Calculated properties

Calculations on NaAuTl in Cmcm, orthorhombic with PBE0 yield a net spin moment of 0.00 μ_B/atom.